Computed values

crystal & space group & theory & enthalpy of formation [eV/atom] \\
\hline
La6Co2Mn & P-31m, trigonal & DFT-PBEsol & 0.11 \\